crystal; symmetry; theory; lowest optical phonon at the zone centre (negative if imaginary) [cm⁻¹]
MgScGe2; P4/mmm, #123; HSE06; 119.8
ZrRhPdAu; Pmmm, #47; HSE06; 110.5